{"formula": "RhPt2Zn", "sg": "R-3m", "case": "(11-20) surface, 9.6 Å film", "xc": "HISS", "density of states within about 0.2 eV of the Fermi level [states/eV per atom]": 0.320, "spin polarisation near the Fermi level [%]": -27.43, "largest spin moment on one atom [μB]": 1.666}
{"formula": "(1 0 0) PtSnTe surface", "sg": "Pca21, no. 29", "case": "6.5 Å thick film", "xc": "optB88-vdW", "density of states within about 0.2 eV of the Fermi level [states/eV per atom]": 0.280}
{"formula": "(1 1 0) Hf5CN4 surface", "sg": "C2/m, no. 12", "case": "6.0 Å thick film", "xc": "LDA", "density of states within about 0.2 eV of the Fermi level [states/eV per atom]": 0.358}
{"formula": "Zr6Ga2Al", "sg": "P-62m, no. 189", "xc": "PBEsol", "density of states within about 0.2 eV of the Fermi level [states/eV per atom]": 1.190, "shear modulus (Hill average) [GPa]": 37.87, "Young's modulus (Hill average) [GPa]": 102.0, "elastic constant C11 [GPa]": 167.6, "elastic constant C12 [GPa]": 77.30, "elastic constant C13 [GPa]": 92.38}
{"formula": "(1 1 0) Ca3CuN2O surface", "sg": "P4/mmm, no. 123", "case": "4.9 Å thick film", "xc": "HISS", "density of states within about 0.2 eV of the Fermi level [states/eV per atom]": 0.585}
{"formula": "FeCo5Pd2", "sg": "P3m1, no. 156", "xc": "PBEsol", "density of states within about 0.2 eV of the Fermi level [states/eV per atom]": 0.947, "spin polarisation near the Fermi level [%]": -57.58, "shear modulus (Hill average) [GPa]": 61.20, "Young's modulus (Hill average) [GPa]": 168.1, "elastic constant C11 [GPa]": 356.6, "elastic constant C12 [GPa]": 184.5}
{"formula": "(0 1 0) TaV2N surface", "sg": "C2/m, no. 12", "case": "6.5 Å thick film", "xc": "TM", "density of states within about 0.2 eV of the Fermi level [states/eV per atom]": 0.806}
{"formula": "Mg7In2Ga2", "sg": "C2/m", "case": "(100) surface, 6.8 Å film", "xc": "rMS-RPBEl", "density of states within about 0.2 eV of the Fermi level [states/eV per atom]": 0.443}
{"formula": "(1 0 1) Hf4NiSi surface", "sg": "P4/mcc, no. 124", "case": "4.0 Å thick film", "xc": "PBEsol", "density of states within about 0.2 eV of the Fermi level [states/eV per atom]": 0.950}
{"formula": "Ca2PdAu", "case": "(010) film, about 9 Å thick (on the ordered crystal's own axes), with Zn for the outermost Au", "xc": "PBEsol", "density of states within about 0.2 eV of the Fermi level [states/eV per atom]": 0.505}
{"formula": "VSCl", "sg": "C2/m, no. 12", "xc": "PBEsol+SOC", "density of states within about 0.2 eV of the Fermi level [states/eV per atom]": 0.663}
{"formula": "ErNiC2", "sg": "Amm2, no. 38", "xc": "PBEsol", "density of states within about 0.2 eV of the Fermi level [states/eV per atom]": 1.889, "mean Fermi velocity [10⁵ m/s]": 0.596, "spin polarisation near the Fermi level [%]": -88.03, "largest spin moment on one atom [μB]": 2.574}
{"formula": "(1 1 1) Fe3Ge surface", "sg": "Pm-3m, no. 221", "case": "6.2 Å thick film", "xc": "PBEsol", "remark": "doubtful", "density of states within about 0.2 eV of the Fermi level [states/eV per atom]": 0.827, "spin polarisation near the Fermi level [%]": -19.51}
{"formula": "MoNiB2", "sg": "P21/m", "case": "(010) surface, 7.6 Å film", "xc": "LDA", "density of states within about 0.2 eV of the Fermi level [states/eV per atom]": 0.485}
{"formula": "(1 0 0) YIr2GaSi surface", "sg": "P4/nmm, no. 129", "case": "6.1 Å thick film", "xc": "r2SCAN", "density of states within about 0.2 eV of the Fermi level [states/eV per atom]": 0.461}
{"formula": "MoFe4", "sg": "I4/m", "case": "(110) surface, 9.0 Å film", "xc": "r2SCAN", "remark": "doubtful", "density of states within about 0.2 eV of the Fermi level [states/eV per atom]": 0.632, "spin polarisation near the Fermi level [%]": -17.49, "largest spin moment on one atom [μB]": 2.906}
{"formula": "(1 0 0) La4CoTe2 surface", "sg": "I4/mmm, no. 139", "case": "9.7 Å thick film", "xc": "r2SCAN", "density of states within about 0.2 eV of the Fermi level [states/eV per atom]": 0.944}
{"formula": "(0 1 0) Ti2AgAl3 surface", "sg": "Cmmm, no. 65", "case": "6.2 Å thick film", "xc": "HSE06", "density of states within about 0.2 eV of the Fermi level [states/eV per atom]": 0.637}
{"formula": "(1 0 0) Y3CBi surface", "sg": "P4/mbm, no. 127", "case": "6.9 Å thick film", "xc": "r2SCAN", "density of states within about 0.2 eV of the Fermi level [states/eV per atom]": 0.726}
{"formula": "CuClI", "sg": "P-1, no. 2", "xc": "PBEsol", "density of states within about 0.2 eV of the Fermi level [states/eV per atom]": 0.542}
{"formula": "HfTi2V2N5", "sg": "I4/mmm", "case": "(110) surface, 8.5 Å film", "xc": "HISS", "density of states within about 0.2 eV of the Fermi level [states/eV per atom]": 0.255}
{"formula": "HfNbMnCo", "sg": "F-43m", "xc": "PBEsol", "density of states within about 0.2 eV of the Fermi level [states/eV per atom]": 0.641, "mean Fermi velocity [10⁵ m/s]": 3.129, "spin polarisation near the Fermi level [%]": 48.05, "shear modulus (Hill average) [GPa]": 69.18, "Young's modulus (Hill average) [GPa]": 186.1, "elastic constant C11 [GPa]": 320.2}
{"formula": "TiPtCuAl", "sg": "F-43m, no. 216", "xc": "PBEsol", "density of states within about 0.2 eV of the Fermi level [states/eV per atom]": 0.401, "mean Fermi velocity [10⁵ m/s]": 2.645, "shear modulus (Hill average) [GPa]": 44.22, "Young's modulus (Hill average) [GPa]": 122.6, "elastic constant C11 [GPa]": 195.0, "elastic constant C12 [GPa]": 172.0}
{"formula": "(1 0 0) YNbSi surface", "sg": "P4/nmm, no. 129", "case": "7.9 Å thick film", "xc": "r2SCAN", "density of states within about 0.2 eV of the Fermi level [states/eV per atom]": 0.861}